DFT results

Task: estimate the r2SCAN+rVV10 result for the reaction La-O + NH3 → La-NH2 + H-O of one molecule with one La-O bond in amorphous La2Hf2O7 network (single typical site, bond length 2.55 Å, first shell of target La: 8 O, of leaving O: 1 Hf and 3 La, angles to the bond at O: 101°, 111°, 115°) (remark: barely checked against measurements; a learned potential made the glass; other bonds change too; probably about 0.2 eV too low, to judge by coupled cluster on molecules; the search is unsure in glasses with a metal; the attacked bond doesn't fully break; includes a lasting rearrangement of the glass; a higher saddle may lie on the way).
Answer: energy of the activated complex relative to the free gas and the bare glass 1.67 eV

Task: estimate the RPBE//r2SCAN+rVV10 result for the etch step (*Si)SiCl3 + Cl(g) → *Si• + SiCl4(g) (Cl• breaking the last Si-Si back bond; once the site has reacted with 2 Cl2) on Si0.5Ge0.5(100)-(2×1) surface, each dimer atom capped by one Cl (initial bonded neighbors of one Si at the site: Cl 2.05 Å, Cl 2.06 Å, Cl 2.06 Å, Si 2.46 Å, 1.22 nm² slab cell) (remark: r2SCAN+rVV10 missed its lab check on barriers; includes the strain of a crowded layer; one random arrangement of the alloy; semilocal DFT tends to lower or remove radicals' barriers; without the halogen atom's spin-orbit coupling).
Answer: energy of the TS referenced to the separated reactants 0.31 eV

Task: estimate the r2SCAN+rVV10 result for the reaction Si-O + CH3OH → Si-OCH3 + H-O of one molecule with one Si-O bond in amorphous HfSiO4 network (attack at Si 4-fold coordinated by O, leaving O linked to 1 Si and 1 Hf with a 103° bond angle, one 1.59 Å bond chosen for low product energy) (remark: barely checked against measurements; a learned potential made the glass; probably about 0.2 eV too low, to judge by coupled cluster on molecules; the search is unsure in glasses with a metal; leaves out any barrier to the bond's final parting).
Answer: energy of the activated complex relative to the free gas and the bare glass 0.69 eV

Q: What does PBE0-D3(BJ) on r2SCAN+rVV10 geometries give for the reaction Se-Se + CH3OH → Se-OCH3 + H-Se of one molecule with one Se-Se bond in amorphous GeSe2 network (lowest identified by screening such bonds) (remark: barely checked against measurements; a learned potential made the glass; probably about 0.2 eV too low, to judge by coupled cluster on molecules; a higher saddle may lie on the way)?
A: The energy of the activated complex relative to the free gas and the bare glass is 1.44 eV.

Task: estimate the PBE0-D3(BJ) on r2SCAN+rVV10 geometries result for the reaction Al-O + NH3 → Al-NH2 + H-O of one molecule with one Al-O bond in amorphous LaAlO3 network (single site picked for low TS energy, d(Al–O) = 1.78 Å, attacked Al coordination 4 O, leaving O coordination 2 Al + 2 La, angles to the bond at that O = 99°, 109°, 136°) (remark: barely checked against measurements; a learned potential made the glass; other bonds change too; probably about 0.2 eV too low, to judge by coupled cluster on molecules; the search is unsure in glasses with a metal; includes a lasting rearrangement of the glass).
Answer: energy of the activated complex relative to the free gas and the bare glass 0.38 eV

Task: estimate the HSE06-D3(BJ)//r2SCAN+rVV10 with a ωB97M-V cluster correction result for the reaction O-H* + Si2Cl6 → O-Si(SiCl3)Cl2* + HCl (first ligand exchange; SiCl3 = trichlorosilyl) on dried amorphous SiO2, with strained, exposed Si and 1.4 free OH per nm² (calculated in a cell of 1.45 square nanometers) (remark: r2SCAN+rVV10 missed its lab check on barriers; one patch of a glass that a learned potential made).
Answer: E(TS) − E(separated reactants) 0.03 eV and backward activation energy from the adsorbed product complex 0.75 eV

Task: estimate the r2SCAN+rVV10 result for the reaction Zn-O + H2 → Zn-H + H-O of one molecule with one Zn-O bond in amorphous InGaZnO4 network (arithmetic mean across 3 typical bonds) (remark: barely checked against measurements; a learned potential made the glass; probably about 0.2 eV too low, to judge by coupled cluster on molecules; the search is unsure in glasses with a metal; reducing the cations instead may be far more favourable).
Answer: energy of the activated complex relative to the free gas and the bare glass 1.53 eV

Task: estimate the rev-vdW-DF2 on r2SCAN+rVV10 geometries result for the reaction Ge-S + HCl → Ge-Cl + H-S of one molecule with one Ge-S bond in amorphous GeS2 (at one 2.22 Å bond picked as typical, with the attacked Ge bonded to 4 S, and the leaving S to 2 Ge at an angle of 106° to the bond) (remark: barely checked against measurements; a learned potential made the glass; probably about 0.2 eV too low, to judge by coupled cluster on molecules).
Answer: energy of the activated complex relative to the free gas and the bare glass 0.76 eV and energy barrier relative to the most stable pre-reaction complex at the bond 1.09 eV

Task: estimate the rev-vdW-DF2 on r2SCAN+rVV10 geometries result for the reaction Si-O + CH3OH → Si-OCH3 + H-O of one molecule with one Si-O bond in amorphous Si2N2O network (single typical site: bond length 1.64 Å, Si under attack with 1 O and 3 N neighbors, departing O with 2 Si neighbors and a bond angle of 128°) (remark: barely checked against measurements; a learned potential made the glass; probably about 0.2 eV too low, to judge by coupled cluster on molecules; the attacked bond doesn't fully break).
Answer: energy of the activated complex relative to the free gas and the bare glass 3.34 eV

Q: What does rev-vdW-DF2//r2SCAN+rVV10 give for the reaction CoCp(CO)2 → Co(C5H5)(CO)* + CO* (dissociative adsorption) on unpassivated Cu(110) surface (cell cross-section 1.08 nm² parallel to the surface) (remark: r2SCAN+rVV10 missed its lab check on barriers; a higher saddle may lie on the way; a structure isn't fully relaxed)?
A: The apparent barrier referenced to separated reactants is -1.09 eV and the reverse barrier height Eb,rev is 0.48 eV.

Q: What does rev-vdW-DF2 on r2SCAN+rVV10 geometries give for the reaction Si-CH3 + HBr → Si-Br + CH4 of one molecule with one Si-CH3 bond in porous OSG (SiCOH) with CH3/Si = 2/3 (Si27C18O45H54 cell) (arithmetic mean across 3 typical bonds) (remark: barely checked against measurements; the glass is a bond-switching model; probably about 0.2 eV too low, to judge by coupled cluster on molecules)?
A: The energy of the activated complex relative to the free gas and the bare glass is 1.53 eV and the energy barrier relative to the most stable pre-reaction complex at the bond is 1.90 eV.

Task: estimate the r2SCAN+rVV10 result for the reaction Si-O + HCl → Si-Cl + H-O of one molecule with one Si-O bond in glassy SiO_x at x = 1.5 (Si44O66 structural model) (one representative reaction site, 1.63 Å bond, target Si linked to 3 O and 1 Si, leaving-group O linked to 2 Si at 146° to that bond) (remark: barely checked against measurements; the glass is a bond-switching model; probably about 0.2 eV too low, to judge by coupled cluster on molecules; the attacked bond doesn't fully break).
Answer: energy of the activated complex relative to the free gas and the bare glass 1.29 eV and energy barrier relative to the most stable pre-reaction complex at the bond 1.15 eV